{"formula": "CCC(C)O* → CCO* + C2* on Ru(10-11)", "xc": "r2SCAN+rVV10//rev-vdW-DF2", "remark": "the same calculation in rev-vdW-DF2 missed its lab check", "barrier height from the adsorbed reactant to the transition state [eV]": 0.69}
{"formula": "elementary step CHCC* → CCC* + H* at the Al/Co-terminated (110) surface of CoAl", "xc": "r2SCAN+rVV10//rev-vdW-DF2", "remark": "the same calculation in rev-vdW-DF2 missed its lab check; the energy of spin polarization is rev-vdW-DF2's; the program warned about an electronic state; the slab's lower magnetic state isn't used", "barrier height from the adsorbed reactant to the transition state [eV]": 0.71}
{"formula": "CH3O* -> CH3* + O* on PtSi(011) with Si termination, in the b < a < c setting", "xc": "RPBE//rev-vdW-DF2", "barrier height from the adsorbed reactant to the transition state [eV]": 2.18}
{"formula": "elementary step CH3* → CH2* + H* at the Al/Ni-terminated (110) surface of NiAl", "xc": "rev-vdW-DF2", "remark": "this method missed its lab check", "barrier height from the adsorbed reactant to the transition state [eV]": 0.87}
{"formula": "BCl3(ads) → BCl2(ads) + Cl(ads) on the Mo(111) surface", "xc": "optB88-vdW//rev-vdW-DF2", "remark": "the same calculation in rev-vdW-DF2 missed its lab check", "barrier height from the adsorbed reactant to the transition state [eV]": 0.04, "apparent activation energy relative to the gas-phase reactant [eV]": -2.58}
{"formula": "the reaction SiI2OC(CH3)(CHC(CH3)(O))* → SiIOC(CH3)(CHC(CH3)(O))* + I* on Co/Si-terminated CoSi(100)", "xc": "rev-vdW-DF2", "remark": "this method missed its lab check; an adsorbate has partly split; only an estimate, as no saddle converged", "barrier height from the adsorbed reactant to the transition state [eV]": 0.10}
{"formula": "CH3C(CH2)(CH3)NH2(ads) → CH3C(CH)(CH3)NH2(ads) + H(ads) on the Ni(111) surface", "xc": "rev-vdW-DF2", "remark": "this method missed its lab check", "barrier height from the adsorbed reactant to the transition state [eV]": 0.40}
{"formula": "CH3CO(ads) → CH3C(ads) + O(ads) on the Ir(111) surface", "xc": "rev-vdW-DF2", "remark": "this method missed its lab check", "barrier height from the adsorbed reactant to the transition state [eV]": 1.46}
{"formula": "elementary step cyclo[C(CH2CH3)(SiH)CHCHCHCH]_ads → cyclo[C(CH2CH3)(Si)CHCHCHCH]_ads + H_ads at the Si-terminated CoSi2(111) surface", "xc": "optB88-vdW//rev-vdW-DF2", "remark": "the same calculation in rev-vdW-DF2 missed its lab check", "barrier height from the adsorbed reactant to the transition state [eV]": 1.07}
{"formula": "the reaction SiH2I2* → SiH2I* + I* on Si-terminated NiSi2(111)", "xc": "optB88-vdW//rev-vdW-DF2", "remark": "the same calculation in rev-vdW-DF2 missed its lab check", "barrier height from the adsorbed reactant to the transition state [eV]": 0.26, "apparent activation energy relative to the gas-phase reactant [eV]": -0.39}
{"formula": "CH3C(CH2)CH3(ads) → CH3C(CH2)CH2(ads) + H(ads) on the W(110) surface", "xc": "optB88-vdW//rev-vdW-DF2", "remark": "the same calculation in rev-vdW-DF2 missed its lab check", "barrier height from the adsorbed reactant to the transition state [eV]": 0.57, "apparent activation energy relative to the gas-phase reactant [eV]": -1.01}
{"formula": "CH2NH* → CHNH* + H* on C49 TiSi2(021) (Si-terminated, a < c < b setting)", "xc": "r2SCAN+rVV10//rev-vdW-DF2", "remark": "the same calculation in rev-vdW-DF2 missed its lab check; the surface itself rearranges", "barrier height from the adsorbed reactant to the transition state [eV]": 0.87}
{"formula": "CH3C(CH)CH(ads) → CH2C(CH)CH(ads) + H(ads) on hexagonal MoSi2(10-11) (Si termination)", "xc": "rev-vdW-DF2", "remark": "this method missed its lab check", "barrier height from the adsorbed reactant to the transition state [eV]": 1.06}
{"formula": "elementary step AlBrCl2* → AlBrCl* + Cl* at the Al/Sc-terminated (111) surface of Al3Sc", "xc": "RPBE//rev-vdW-DF2", "barrier height from the adsorbed reactant to the transition state [eV]": 0.22, "apparent activation energy relative to the gas-phase reactant [eV]": -0.81}
{"formula": "elementary step AlFI* → AlI* + F* at the Al/Rh-terminated (110) surface of RhAl", "xc": "RPBE//rev-vdW-DF2", "remark": "a pose with a barely broken bond is lower", "barrier height from the adsorbed reactant to the transition state [eV]": 0.80}
{"formula": "RuF4* → RuF3* + F* on I-precovered, Al-terminated RuAl(100) (4.7 I/nm²)", "case": "slab cell with a surface area of 1.07 nm²", "xc": "rev-vdW-DF2", "remark": "this method missed its lab check on clean surfaces' barriers; the layer rearranges into a higher form than its reference, and a lower one may exist", "barrier height from the adsorbed reactant to the transition state [eV]": 0.82, "Ea,rev (from separately adsorbed products) [eV]": 1.72, "transition-state energy relative to that on the clean surface, both referenced to the gas phase [eV]": 1.63}